Simulation summary

When hafnium platinum telluride (HfPtTe4) (#10) is calculated with PBE+D3(BJ), the density of states at the Fermi level is 0.362 states/eV per atom.
When SnZrS2Se2 (#10) is calculated with PBE+D3(BJ), the mean bond length between the Zr site and its 6 nearest neighbours is 2.656 angstrom.
We ran PBE+D3(BJ) on ordered AlAs0.75P0.25 (#215) and found that its lowest optical phonon frequency at Γ (imaginary shown as negative) is 96.77 cm^-1.
We ran PBEsol on cobalt iron boride (CoFeB) (#46) (biaxially strained by -1.6% in the (001) plane) and found that its magnetization M is 0.94 μB/atom.
When Hg3ZnSe2TeS (#6) (biaxially strained by +1% in the (001) plane) is calculated with Stillinger-Weber (force field), the energy relative to the unstrained structure is 1.574 meV per atom and the mean in-plane stress (negative in compression) is 0.903 GPa.
When ordered Zr0.25Ti0.75O2 (#21) (biaxially strained by +3% in the (010) plane) is calculated with GFN1-xTB (tight binding), the theoretical band gap is 1.70 eV.
We ran PBEsol on ordered Ge0.5Sn0.5S2 (#82) and found that its single-crystal elastic constant C13 is 19.21 GPa, its single-crystal elastic constant C33 is 32.87 GPa, its single-crystal elastic constant C44 is 18.75 GPa, its polycrystalline Poisson's ratio ν (Hill average) is 0.248, its polycrystalline P-wave velocity is 2.953 km s⁻¹ and its transverse elastic wave velocity in the polycrystal is 1.710 km s⁻¹.
We ran PBEsol on ordered Hf0.75Zr0.25N (#221) and found that its lattice constant a is 4.514 angstrom, its ρ is 12.32 g/cc and its average nearest-neighbour interatomic distance is 2.257 angstrom.
When an atomically thin sheet of NbSSe (biaxial in-plane strain ε = +1.5%) is calculated with PBEsol, the density of states within about 0.2 eV of the Fermi energy is 0.922 states/eV per atom, the energy relative to the unstrained structure is 5.580 meV per atom and the mean in-plane stress (σ_xx + σ_yy)/2 (negative in compression) is 1.988 N/m.
When Zr4CP4 (#139) is calculated with LAK, the cell volume per atom is 24.8 Å³/atom.
We ran PBEsol on Sr2AsVO6 (#123) and found that its formation energy from the elements is -2.42 eV per atom.
When ordered Sc0.75In0.25N (#47) is calculated with MACE-MPA-0 (machine-learned potential), the cell volume per atom is 11.8 Å³/atom.